formula, system, method, remark, "Hf 4f7/2 binding energy (referenced to the vacuum level of the adsorbate-free surface, calibrated to one measured line) [eV]"
hydroxylated (-111) surface of monoclinic HfO2 with 2.3 terminal and 2.3 bridging OH groups per nm², "surface Hf atom (bonded to 6 O, and to N of the adsorbate; 1.8 Å below the adsorbate-free surface's top heavy atom) beside intact adsorbed HNEtMe, 0.76 nm⁻² coverage", r2SCAN ΔSCF on r2SCAN+rVV10 geometries, "its lab check passed, but had no case like this; its calibration, in a metal, may not carry over; less sure for a transition metal in a compound", 21.47